DFT results

crystal	symmetry	case	method	remark	valence band maximum below the vacuum level [eV]	expt.
MgSn2Sb2 (100)	Cmc21	4.7 Å film	PBEsol	-	4.28	-
LuH2Br	-	freestanding sheet	HSE06	-	5.27	-
AlPSiS	P3m1	freestanding sheet, 2 layers	HSE06+D3	doubtful	6.77	-
Pb3SnSe4 (110)	P4/mmm	6.1 Å film	r2SCAN	-	4.46	-
ordered Li2S0.5Se0.5 (101)	P4/mmm	16.7 Å film	LDA	-	4.71	-
Ca2Pb (100)	Pnma	7.4 Å film	PBEsol	-	2.93	-
CsIF6 (11-20)	R-3	4.1 Å film	HLE16	-	9.98	-
ordered In0.6Al0.4P0.8Sb0.2 (11-20)	R3m	6.2 Å film	LDA	-	5.33	-
B5P2AsSb2 (100)	C2	7.7 Å film	r2SCAN	-	4.93	-
CdTe (001)	Pnma	15.3 Å film	PBEsol+D3(BJ)	-	5.20	CdTe (F-43m): ionisation energy = 5.7 eV
AgNiO2	-	(100)-oriented slab, about 10 Å thick (on the ordered crystal's own axes)	HSE06	doubtful	5.97	-
BeAg2SnS4 (100)	I-4	14.1 Å film	r2SCAN+D3(BJ)	-	5.58	-